Calculated properties

According to DFT (LDA), SnSTe [C2/m] (-1.6% biaxial strain in the (100) plane) has an atomic volume of 26.6 Å3/atom. According to DFT-r2SCAN, tetragonal ZnRu3 [I4/mmm, No. 139] has an atomic volume of 13.5 Å3/atom. According to PBEsol+D3(BJ), tetragonal In2AgAsS2 [I-4m2, No. 119] has an atomic volume of 24.5 Å3/atom. At the DFT-r2SCAN level, orthorhombic In4PAsSb2 [Pmm2, No. 25] (biaxially strained by -0.5% in the (001) plane) shows an atomic volume of 30.8 Å3/atom.